Cs₂SnHgBr₆ (R3̄), +3.6% biaxial strain in the (0001) plane, other dimensions held / vdW-DF / theoretical VBM–CBM gap: 0.8 eV
WNb (P21/m) / r2SCAN+SOC / theoretical VBM–CBM gap: 0.0 eV
ordered PtGeTe₀.₇₅S₀.₂₅ (R3) / DFT-HSE06 / theoretical VBM–CBM gap: 0.4 eV
SrInGaSnO₆ (R3), on the lattice of SrAlInSnO6 / DFT-PBEsol / theoretical VBM–CBM gap: 1.8 eV
Pb₃SSe₂ (P3̄m1) / DFT-r2SCAN / theoretical VBM–CBM gap: 0.7 eV
Pt₂CuAl₃ (P3̄m1) / DFT-r2SCAN / theoretical VBM–CBM gap: 0.0 eV
CaC₂N₂Se₂ (C2/c) / HLE17 / theoretical VBM–CBM gap: 3.6 eV
cadmium selenide (P4₂/mnm) / DFT-HSE06 / theoretical VBM–CBM gap: 1.7 eV; vs experiment: CdSe (hexagonal (α)): band gap 1.7 eV (direct)